Computed values

r²SCAN predicts that Ta2Si3 (C2/m) has an average distance from Si to its 12 nearest neighbors of 2.780 Å.